Computed values

According to vdW-DF2, AlInGa2S4Se2 in P1 (remark: doubtful: the gap is so narrow that the bands may be inverted) has an average electron effective mass of 0.18 m0.